Sn3S2Se (space group Fmmm); MACE-MPA-0 (machine-learned potential); volume per atom 26.0 A^3/atom
GaAgBeS3 (space group P-1); DFT (LDA); formation enthalpy -0.65 eV per atom
VTi3O8 (space group Cm); DFT-r2SCAN; maximum spin magnetic moment on a single atom 0.979 μB
In3Sb2As (space group P21); HSE06+D3(BJ); computed gap between the highest occupied and lowest unoccupied levels 0.101 eV
RhCu2Ag (space group P2/m); PET-OMat-S (machine-learned potential); volume per atom 14.0 A^3/atom
Ga2AlAs3 (space group P3m1), Fe substituting for Ga (site 3 of 4), 1 in 12; MS2; net spin magnetisation per cell 4.942 μB; maximum spin magnetic moment on a single atom 3.385 μB
Cd2Hg2SeTe3 (space group R3m), neutral Cd vacancy (next to 4 Te), 32-atom cell, from the pure elements; MACE-MPA-0 (machine-learned potential); E_form 1.50 eV
W2TaTi (space group Cmm2); DFT-PBE; vt (polycrystal) 2.173 km s⁻¹; elastic Debye temperature θD 284.5 K
Mg4Zn2CdO7 (space group C2/m); DFT-PBE; volume per atom 10.4 A^3/atom
IrTiBr6 (space group C2), sheet, layer number N = 1; DFT (LDA) (remark: doubtful: it includes the strain energy of another functional's geometry); formation enthalpy -1.00 eV per atom
Pb3NiP4(100) surface (space group I-42m), thickness t = 14.8 Å; DFT-PBE; mean nearest-neighbour (NN) spacing 2.386 Å; slab thickness between the outermost nuclei 13.26 Å; minimum interatomic distance 2.137 Å
Pd6GeSi2(10-10) surface (space group P-62m), thickness t = 22.7 Å; r2SCAN+rVV10; E_vac − EF 4.75 eV
AgHgTeI (space group Pmma); PET-OMAD-S (machine-learned potential); formation enthalpy -0.21 eV per atom
CsRbSiBrI5 (space group Imm2), (010) surface, 7.9 Å film; DFT-PBEsol; surface energy γ 0.08 J/m^2
GaAlBiYO6 (space group R3); DFT-PBEsol; ρ 7.410 g/cm^3; mean nearest-neighbour (NN) spacing 1.994 Å; a 5.381 Å; c lattice constant 13.15 Å; avg. distance from Bi to its 6 NNs 2.392 Å; avg. distance from Y to its 6 NNs 2.334 Å
pyrite-type ZnSe2; DFT-PBEsol; a 6.237 Å [lab value: a = 6.29 Å (pyrite, synthesized under high pressure)]